Compound  Symmetry  Case  Theory  Remark  Result
amorphous HfO2 with 6.7 OH per nm², after adsorbing 1.7 HCl per nm²  -  removal of one surface atom as H2O(g), 1.20 nm² cell  rev-vdW-DF2//r2SCAN+rVV10  not checked against measurements; a rebuilt layer, which a real surface needn't reach; an upper bound; one patch of a glass that a learned potential made  ΔE_removal at the most favorable site found, with any ligands drawn from the surface 1.50 eV
SiH3SiHSiH3–H bond-breaking step Si3H8* → SiH3SiHSiH3* + H* on Si-terminated t-WSi2(112) with 4.8 CH3 nm⁻² preadsorbed  -  1.24 nm² cell  harmonic transition-state theory on r2SCAN+rVV10//rev-vdW-DF2  the same calculation in rev-vdW-DF2 missed its lab check on clean surfaces' barriers; the barrier may be too high, as the path starts above the reactants' lowest state; the surface itself rearranges; the layer rearranges into a higher form than its reference, and a lower one may exist  base-10 logarithm of the forward reaction rate constant in s⁻¹ at 200 °C -1.7; base-10 logarithm of the forward reaction rate constant in s⁻¹ at 300 °C 0.8; base-10 logarithm of the forward reaction rate constant in s⁻¹ at 400 °C 2.5; log10 of the probability of reaction per impinging gas molecule at 300 °C, provided the layer does not block it -13.2
Au  Fm-3m  iron diffusing by the vacancy mechanism, on Au's site, paired with a vacancy of Au  r²SCAN  -  q_Bader(Fe) at the transition state 0.89 e; μ(Fe) at the transition state 3.29 μ_B; transition-state relaxation volume -6.9 Å³; minimum Fe-Au distance at the transition state 2.59 Å
Si(100)-2×1 fully terminated by H–Si–Si–H dimers  -  reaction Si-H* + BCl3 → Si-Cl* + BHCl2 (ligand's swap with surface hydrogen), 1.18 nm² cell  HSE06-D3(BJ)//r2SCAN+rVV10  its k-points omit Γ, so the gap may be too wide  lowest unoccupied eigenvalue of the final-state slab (E_vac = 0, any gas-phase product removed) -3.61 eV
Rh  Fm-3m  cleavage fracture on a (111) plane decorated with Zn_Rh substitutional defects, 4.0 Zn per nm² or 1 per 4 primitive cells of the plane, neutral cell, cut between atomic planes 2.19 Å apart  r²SCAN  r2SCAN probably overstates the clean faces' magnetism  traction at a rigid opening displacement of 0.25 Å 27.6 GPa; traction at a rigid opening displacement of 0.45 Å 32.7 GPa; traction at a rigid opening displacement of 0.65 Å 30.9 GPa; traction at a rigid opening displacement of 0.9 Å 25.5 GPa; traction at a rigid opening displacement of 1.4 Å 14.4 GPa; traction at a rigid opening displacement of 2.2 Å 4.78 GPa
bare Cu(111)  -  C atom (in a molecule with no bond to the surface; bonded to H, N and C; one of 2 alike) of intact adsorbed pyrrole, coverage 1.14 per nm²  r2SCAN ΔSCF on r2SCAN+rVV10 geometries  its lab check passed, but had no case like this; a charge-transfer final state, so the main line may lie higher  C 1s BE (vs. EF, one-point calibration to experiment) 285.36 eV
V2N  P-31m  Si migration by the interstitial mechanism  PBEsol on r2SCAN geometries  not checked against measurements  in-plane migration barrier, (001) plane 1.96 eV; activation energy for migration in three dimensions 2.82 eV; highest saddle-point energy along the Si diffusion path relative to bulk Si 5.99 eV
clean (0001) surface of cobalt  -  O atom (in C11H10Co2O5; bonded to C; O-C 1.14 Å) of the adsorbed product of the step CCTBA → CO* + C11H10Co2O5* (CCTBA dissociates at its Co-C bond), coverage 1.19 per nm²  r2SCAN on r2SCAN+rVV10 geometries  the product may have lower forms; a charge-transfer final state, so the main line may lie higher  Bader charge on core-ionised O, counting the hole's positive charge -0.72 e; extra electrons in the adsorbate's Bader volumes with the core hole relative to the ground state (overestimate of charge transfer) 0.95
H_i in the interface region of Al2O3 on In-terminated InP(001)  -  4.4 Å into the amorphous Al2O3 from interface 1, the upper cation-terminated (001) face of InP against Al2O3, bonded to 1 O at charge +1, bonded to 2 Al at charge -1, Fermi level at the VBM of InP, against H2 molecules  r²SCAN  one site in one model; its depth differs with its charge; not checked against measurements  formation energy for a defect charge of +1 -1.74 eV
reaction Ni(Me-amd)2* → Ni(Me-amd)* + Me-amd* on Al-terminated Ni2Al3(10-11)  -  Me-amd: N,N'-dimethylacetamidinate  rev-vdW-DF2  this method missed its lab check; no saddle, as the path falls straight to the products  forward barrier on the proposed reaction coordinate, measured from the adsorbed reactant 0.11 eV; energy of the highest point on the proposed path relative to the gas-phase reactant -5.31 eV
gas-phase protolysis W((CH3)3CN)2(N(CH3)2)2 + CH3OH → W((CH3)3CN)2(N(CH3)2)(CH3O) + HN(CH3)2  -  -  transition-state theory with Eckart tunneling on ωB97M-V//ωB97X-D3(BJ)  this method missed its lab check on rates  log10 of the reaction efficiency k/k_coll at 100 °C in the high-pressure limit -7.2; log10 of the reaction efficiency k/k_coll at 200 °C in the high-pressure limit -7.1; log10 of the reaction efficiency k/k_coll at 300 °C in the high-pressure limit -6.9; log10 of the reaction efficiency k/k_coll at 400 °C in the high-pressure limit -6.8
(110) face of bare molybdenum  -  ordered monolayer of the alcohol C4H10O (R-OH → RO* + ½ H2, R = butyl), 3.58 molecules per nm², 1 per cell  optB88-vdW on rev-vdW-DF2 geometries  not checked against measurements; noisy by about 0.05 eV  φ (uncoated substrate) 4.86 eV
WBr5···SiHCl reactant complex on the gas-phase insertion pathway to W(SiHBrCl)Br4  -  doublet  r2SCAN-D4//ωB97X-D3(BJ)  not checked against measurements; strong spin-orbit coupling is left out  298 K enthalpy referenced to the isolated reactants -123.8 kJ mol⁻¹
CdTe  F-43m  interstitial Ag at the core of the 30° Shockley partial dislocation with Cd core atoms, Burgers vector 1/6⟨112⟩, line along ⟨110⟩, glide plane (111), core structure: glide set, unreconstructed, one defect per 18.5 Å of line  r²SCAN  this method missed its lab check in Si; only the best place tried, as it's hardly bound or is repelled; includes the potential of a charged line, which depends on the cell  segregation energy to the dislocation for charge state +1, sign chosen so that positive means attraction -0.17 eV
Ru  P6_3/mmc  cleavage fracture on a (0001) plane decorated with Cu_Ru substitutional defects, 15.79 Cu per nm² or 1 per primitive cell of the plane, neutral cell, cut between atomic planes 2.13 Å apart  r²SCAN  -  energy per unit area to pull the two half-crystals rigidly apart by 2.2 Å 3.484 J/m2; decohesion energy for complete rigid separation 3.870 J/m2
rutile TiO2 codoped with 1 Zn_Ti and 2 Sb_Ti per 16 f.u.  -  lowest arrangement found, stress-free, space group P1, the ideal rutile cell's axes a ≤ b  PBEsol on r2SCAN+rVV10 geometries  not checked against measurements; the rutile cell can't hold a distortion that may lower it; its symmetry isn't settled  average BEC of Zn along a 2.61 e; mean Born effective charge Z*bb of Zn 2.61 e; mean cc component of the Born effective charge tensor of Zn 2.62 e; average BEC of O along a -2.84 e; mean Born effective charge Z*bb of O -2.84 e; mean cc component of the Born effective charge tensor of O -3.41 e